Crystal; Space group; Functional; Result
NaNCSe; No. 160; RPBE; calculated smallest direct gap 3.505 eV
AlWMoNi; No. 216; DFT-PBE; "density of states within about 0.2 eV of the Fermi level 0.840 states/eV per atom; mean Fermi velocity 3.065 10⁵ m/s"